[PBE0-D3(BJ)] the gas-phase reaction AlH2(CF3) → AlH(CF3) + H: R(Al-H_LG) in the reactant, LG = leaving group = 1.575 Å, sum of Wiberg-Mayer bond orders to the leaving ligand = 0.93, compliance-based force constant of the bond that breaks = 221 N/m, QTAIM charge of the leaving ligand in the reactant = -0.72 e, De to unrelaxed fragments = 348 kJ mol⁻¹
[PBE0-D3(BJ)] gas-phase reaction AlH2(NEt2) → AlH(NEt2) + H: R(Al-H_LG) in the reactant, LG = leaving group = 1.584 Å, sum of Wiberg-Mayer bond orders to the leaving ligand = 0.92, compliance-based force constant of the bond that breaks = 211 N/m, QTAIM charge of the leaving ligand in the reactant = -0.74 e, De to unrelaxed fragments = 353 kJ mol⁻¹